Calculations on a free-standing Hf0.5Zr0.5O2 slab (parent phase: monoclinic P21/c, orientation: (001), cation layers: 8) (Hf and Zr in alternate planes, bare) with r2SCAN+rVV10 (remark: not checked against measurements) yield an average bond length of 2-fold coordinated O at the surface with the lower vacuum level of 2.03 Å, a mean Bader charge on O atoms coordinated by 2 cations on the lower-vacuum-level face of -1.27 e, an average bond length of 3-fold coordinated O at the surface with the lower vacuum level of 2.05 Å, a mean Bader charge on O atoms coordinated by 3 cations on the lower-vacuum-level face of -1.28 e, an average bond length of 4-fold coordinated O at the surface with the lower vacuum level of 2.24 Å and a mean Bader charge on O atoms coordinated by 4 cations on the lower-vacuum-level face of -1.37 e.